revTPSS run on TlGeSbI₆ (#149) finished: volume per atom = 42.9 Å³ per atom
PET-OMat-S (machine-learned potential) run on ZnAu₂SiS₂Te₂ (#5) finished: volume per atom = 27.2 Å³ per atom